Computed values

compound & symmetry & theory & result \\
\hline
tetragonal LiKF2 & No. 129 & r2SCAN+rVV10 & depth of the self-trapped hole's level 4.57 eV; hole self-trapping energy 1.76 eV; hole hopping barrier 0.182 eV \\
AlLuO3 perovskite & - & DFT (r2SCAN) & depth of the self-trapped hole's level 1.22 eV; hole self-trapping energy 0.465 eV \\
gamma-Mg2GeO4 & - & DFT (r2SCAN) & depth of the self-trapped hole's level 1.87 eV; hole self-trapping energy 0.64 eV \\
monoclinic ZnMg4O5 & No. 12 & DFT (r2SCAN) & depth of the self-trapped hole's level 1.63 eV; hole self-trapping energy 0.563 eV \\